Fe (space group No. 229), brittle cleavage along a (100) sheet of Sn solutes occupying Fe lattice sites, 3.22 Sn atoms/nm² (1 per 4 primitive surface cells), charge-neutral supercell, cleaved between atomic layers 1.39 Å apart, Sn on the relaxed cleavage surface; PBEsol; electron work function (of the face with Sn): 4.21 eV
SiC (space group No. 186), (0001) cleavage through a layer of interstitial H, 4H polytype, 6.1 H per nm² or 1 per 2 primitive cells of the plane, neutral cell, cut between atomic planes 1.89 Å apart, with Si outermost on one side and C on the other, with H on the relaxed surface after cleaving; r2SCAN (remark: may depend on the slab's thickness); electron work function (of the face with H, on the side cut with C outermost): 3.77 eV
CoSi2 (space group No. 225), brittle cleavage along a (111) sheet of Ge solutes occupying Si lattice sites, fluorite prototype, 2.05 Ge/nm² or 1 per 4 primitive cells in the plane, uncharged cell, cleavage between planes with d = 1.53 Å, Si outermost on both fracture surfaces, Ge on the surface once the cleaved slab is relaxed; r2SCAN; electron work function (of the face with Ge): 5.11 eV
TiN (space group Fm-3m), (375) surface, unreconstructed, vicinal to Ti-ended (111), lowest-energy edge termination in PBEsol at midway chemical potentials, whose least coordinated atom is Ti with 3 neighbours, with 1 more N atom per period than the crystal and its terraces would have; LDA on rescaled PBEsol geometries (remark: not checked against measurements); electron work function: 4.07 eV [observed: TiN (Fm-3m): work function 4.7 eV]
(40-43) Co surface (space group No. 194), non-reconstructed, misoriented from (10-11), terraces capped by a narrowly spaced plane pair, energetically preferred edge termination at the PBEsol level, its lowest-coordination site being Co with 8 nearest neighbors; LDA on rescaled PBEsol geometries (remark: not checked against measurements); electron work function: 5.22 eV [observed: Co (phase not stated): work function 5 eV (clean surface in vacuum)]
Ru (space group No. 194), brittle cleavage along a (0001) sheet of Cd solutes occupying Ru lattice sites, 3.95 Cd atoms/nm² (1 per 4 primitive surface cells), charge-neutral supercell, cleaved between atomic layers 2.13 Å apart, Cd on the relaxed cleavage surface; r2SCAN (remark: r2SCAN probably overstates the clean faces' magnetism); electron work function (of the face with Cd): 4.72 eV
Rh (space group No. 225), brittle cleavage along a (111) sheet of Mn solutes occupying Rh lattice sites, 4.0 Mn atoms/nm² (1 per 4 primitive surface cells), charge-neutral supercell, cleaved between atomic layers 2.19 Å apart, Mn on the relaxed cleavage surface; r2SCAN (remark: r2SCAN probably overstates the clean faces' magnetism); electron work function (of the face with Mn): 4.90 eV
Mo (space group No. 229), brittle cleavage along a (100) sheet of Au solutes occupying Mo lattice sites, 2.52 Au atoms/nm² (1 per 4 primitive surface cells), charge-neutral supercell, cleaved between atomic layers 1.58 Å apart, Au on the relaxed cleavage surface; r2SCAN (remark: r2SCAN probably overstates the clean faces' magnetism); electron work function (of the face with Au): 3.92 eV
TaN (space group No. 187), brittle cleavage along a (10-10) sheet of Si solutes occupying Ta lattice sites, WC-type structure, 2.95 Si per nm² or 1 per 4 primitive cells of the plane, neutral cell, cut between atomic planes 1.70 Å apart, with N outermost on one side and Ta on the other, with Si on the relaxed surface after cleaving; r2SCAN (remark: r2SCAN probably overstates the clean faces' magnetism; the clean faces are a reconstruction, which may need heat to form); electron work function (of the face with Si, on the side cut with Ta outermost): 3.88 eV
Cu (space group No. 225), triangular cluster of 10 Cu adatoms on the (111) surface, enclosed by square-microfacet (A) steps, one atom high on bulk lattice sites, without reconstruction, 6×6 slab supercell; PBEsol; electron work function: 4.54 eV